Calculated properties

Calculations on a surface O atom (bonded to 2 Hf, and to Al of the adsorbate; 0.6 Å below the adsorbate-free surface's top heavy atom) beside the adsorbed product of the step O-H* + AlMe2Cl → O-AlMeCl* + CH4 on monoclinic HfO$_{2}$(001) hydroxylated to 7.6 bridged OH groups/nm² (θ = 0.95 nm⁻²) with r2SCAN+rVV10 (remark: the product may have lower forms) yield a smallest bonded O–Hf distance of 2.08 Å, a maximum bond distance r$_{max}$(O–Hf) of 2.19 Å and a bond length between surface O and adsorbate Al of 1.82 Å.